According to LAK on r2SCAN geometries, an O atom (bonded to 2 In and 1 Ga; 3.16 Å from the defect) at an O vacancy (charge +2; the missing O was bonded to 2 In, 1 Ga and 1 Zn; nearest metals In at 2.3 Å, In at 2.3 Å, Zn at 2.5 Å, Ga at 2.9 Å and Ga at 3.2 Å) in amorphous InGaZnO4 (remark: such values missed their lab check; a learned potential made the glass) has a NQCC C_Q for ¹⁷O of 4.82 MHz.